Simulation summary

We ran r2SCAN on LuAuAl in P-62m and found that its volumetric mass density is 11.13 g/cm3, its energy relative to the most stable decomposition products is -81 meV per atom, its atomisation energy per atom is 4.61 eV atom⁻¹ and its DOS at the Fermi level is 0.49 per eV per atom. We ran r2SCAN+U on V4Cu3CaO12 in R-3 and found that its volumetric mass density is 5.37 g/cm3, its energy relative to the most stable decomposition products is 17 meV per atom and its DOS at the Fermi level is 0.06 per eV per atom. When Ti3CN2 in Immm is calculated with r2SCAN, the volumetric mass density is 5.25 g/cm3, the energy relative to the most stable decomposition products is -1 meV per atom, the atomisation energy per atom is 6.86 eV atom⁻¹ and the DOS at the Fermi level is 0.36 per eV per atom. When Be5Te3Se2 in I-4m2 is calculated with r2SCAN, the volumetric mass density is 4.77 g/cm3, the energy relative to the most stable decomposition products is 34 meV per atom and the atomisation energy per atom is 3.71 eV atom⁻¹. When Mg12CTe8Se4 in P1 (ISPIN = 1) is calculated with r2SCAN+rVV10, the volumetric mass density is 3.74 g/cm3 and the atomisation energy per atom is 3.32 eV atom⁻¹. We ran r2SCAN on Ba3Pb2MgO8 in Pm and found that its volumetric mass density is 6.95 g/cm3, its energy relative to the most stable decomposition products is 138 meV per atom and its atomisation energy per atom is 4.64 eV atom⁻¹. We ran r2SCAN on Ni4ScH4 in I4/m and found that its volumetric mass density is 6.85 g/cm3, its energy relative to the most stable decomposition products is 63 meV per atom, its atomisation energy per atom is 3.79 eV atom⁻¹ and its DOS at the Fermi level is 0.16 per eV per atom. When Ba3Au2 in R-3 is calculated with PBEsol, the volumetric mass density is 7.47 g/cm3, the energy relative to the most stable decomposition products is -10 meV per atom and the DOS at the Fermi level is 0.91 per eV per atom. We ran r2SCAN on Mg2Na3SbS6 in C2/m and found that its volumetric mass density is 2.97 g/cm3, its energy relative to the most stable decomposition products is -12 meV per atom and its atomisation energy per atom is 3.44 eV atom⁻¹. When Zr7CuO16 in P1 is calculated with PBE0, the volumetric mass density is 5.88 g/cm3 and the energy relative to the most stable decomposition products is 140 meV per atom. When AuV5 in Cmmm is calculated with r2SCAN, the volumetric mass density is 8.89 g/cm3, the atomisation energy per atom is 4.52 eV atom⁻¹ and the DOS at the Fermi level is 0.78 per eV per atom. When GaPb4 in I4/m is calculated with r2SCAN, the volumetric mass density is 10.30 g/cm3, the energy relative to the most stable decomposition products is 80 meV per atom, the atomisation energy per atom is 2.74 eV atom⁻¹ and the DOS at the Fermi level is 0.47 per eV per atom. We ran r2SCAN on HoPr3O6 in R-3 and found that its volumetric mass density is 6.70 g/cm3 and its energy relative to the most stable decomposition products is -5 meV per atom. We ran r2SCAN+rVV10 on CuGe3S8F48 in C2/m and found that its volumetric mass density is 2.93 g/cm3, its energy relative to the most stable decomposition products is 72 meV per atom and its atomisation energy per atom is 3.37 eV atom⁻¹. When Ta2VSe2S4 in C2/m is calculated with r2SCAN+rVV10, the volumetric mass density is 6.23 g/cm3, the energy relative to the most stable decomposition products is 7 meV per atom, the atomisation energy per atom is 5.48 eV atom⁻¹ and the DOS at the Fermi level is 0.14 per eV per atom. We ran r2SCAN on Nb15LiN16 in Fmm2 and found that its volumetric mass density is 7.98 g/cm3, its energy relative to the most stable decomposition products is 49 meV per atom, its atomisation energy per atom is 6.75 eV atom⁻¹ and its DOS at the Fermi level is 0.24 per eV per atom. We ran r2SCAN on Mn3MgSr8Ge8O4S24 in I-4 and found that its volumetric mass density is 3.37 g/cm3, its energy relative to the most stable decomposition products is -3 meV per atom and its atomisation energy per atom is 4.39 eV atom⁻¹. When Mg2Si in Fm-3m is calculated with r2SCAN+rVV10, the volumetric mass density is 2.01 g/cm3 and the atomisation energy per atom is 3.02 eV atom⁻¹. As measured, it has a density of 2 g/cm³ (300 K, X-ray). When Ti4O in Pm-3m is calculated with r2SCAN, the volumetric mass density is 4.83 g/cm3, the atomisation energy per atom is 5.50 eV atom⁻¹ and the DOS at the Fermi level is 0.691 per eV per atom. We ran LDA on TaSn2 in Fddd and found that its volumetric mass density is 10.85 g/cm3, its energy relative to the most stable decomposition products is -47 meV per atom and its DOS at the Fermi level is 0.52 per eV per atom. We ran r2SCAN on rhombohedral sodium niobium oxide in R3c and found that its volumetric mass density is 4.55 g/cm3, its energy relative to the most stable decomposition products is -51 meV per atom and its atomisation energy per atom is 5.95 eV atom⁻¹. Experimentally, NaNbO3 (natroniobite) has a density of 4.4 g/cm³ (natural mineral, specific gravity). When Sn2GaMg6 in P-62m is calculated with r2SCAN, the volumetric mass density is 3.75 g/cm3, the energy relative to the most stable decomposition products is 45 meV per atom, the atomisation energy per atom is 2.35 eV atom⁻¹ and the DOS at the Fermi level is 0.22 per eV per atom. We ran r2SCAN+rVV10 on LaMnSb2 in P4/nmm and found that its volumetric mass density is 6.89 g/cm3, its energy relative to the most stable decomposition products is 16 meV per atom, its atomisation energy per atom is 4.18 eV atom⁻¹ and its DOS at the Fermi level is 0.24 per eV per atom. When VMgLi2Si5O13 in P-1 is calculated with r2SCAN, the volumetric mass density is 2.92 g/cm3 and the atomisation energy per atom is 6.02 eV atom⁻¹.